1. OH-terminated amorphous Al₂O₃ (7.2 OH nm⁻²), tricarbonyl(2,3-dimethylbutadiene)ruthenium adsorbed, 1.11 nm² of surface per supercell: r2SCAN+rVV10 (remark: one patch of a glass that a learned potential made; the slab has a lower form) nearest-neighbor distance from the molecule's O to surface Al 2.49 Å, net molecular charge in the adsorbed state (Bader partitioning) 0.01 e